Computed values

Formula, Symmetry, System, Functional, Remark, Result
monoclinic hafnium oxide, -, "Mg dopant on a Hf site, in the q = 0 charge state", DFT (r2SCAN), "such values missed their lab check, which had only other elements; the frozen core may make Hf's shifts 10 to 20% too large", "initial-state Hf 4f BE shift vs. pristine bulk (one atom, 3.7 Å from defect center) 0.08 eV; initial-state Hf 4f BE shift vs. pristine bulk (one atom, 3.8 Å from defect center) -0.21 eV"
ordered Hf0.5Zr0.5O2, No. 7, "complex formed by a Si dopant on a Hf site and an O self-interstitial, polar o-phase, (001) planes stacked Hf/Zr/Hf/Zr, q = +2, O site with 2 × d(Hf–O) of 2.13–2.25 Å and 2 × d(Zr–O) of 2.13–2.26 Å", DFT (r2SCAN), "such values missed their lab check, which had only other elements", "initial-state Hf 4f BE shift vs. pristine bulk (one atom, 2.6 Å from defect center) 0.00 eV; initial-state Zr 3d core-level binding-energy shift relative to the perfect crystal (single atom 2.7 Å from the defect center, lower value of the 2 inequivalent sites at that distance) 0.19 eV; initial-state Zr 3d core-level shift (CLS, binding-energy scale) from pristine bulk for one atom in the shell 2.7 Å from the defect center, higher in value of the shell's 2 site classes 0.33 eV; initial-state Zr 3d BE shift vs. pristine bulk (one atom, 5.0 Å from defect center) 0.48 eV"
HfSiO4, I41/amd, "N on O's site next to N on O's site, charge 0", DFT (r2SCAN), "such values missed their lab check, which had only other elements; the frozen core may make Hf's shifts 10 to 20% too large", "initial-state Hf 4f BE shift vs. pristine bulk (one atom, 2.0 Å from defect center) -0.83 eV; initial-state Hf 4f BE shift vs. pristine bulk (one atom, 2.7 Å from defect center) -0.10 eV; initial-state Hf 4f BE shift vs. pristine bulk (one atom, 5.7 Å from defect center) 0.34 eV"